Simulation summary

the reaction (CH3)3CNH2* → CH3C(CH2)(CH3)NH2* + H* on Ir(111) precovered with 1.9 hfac per nm², 1.61 nm² cell, hfac: hexafluoroacetylacetonate
functional: harmonic transition-state theory on optB88-vdW//rev-vdW-DF2
remark: the same calculation in rev-vdW-DF2 missed its lab check on clean surfaces' barriers; may be too fast, as any rise to the separated fragments isn't counted
log₁₀ of the forward rate constant k$_{f}$ (s⁻¹) at 200 °C: 6.0
log₁₀ of the forward rate constant k$_{f}$ (s⁻¹) at 300 °C: 7.2
log₁₀ of the forward rate constant k$_{f}$ (s⁻¹) at 400 °C: 8.0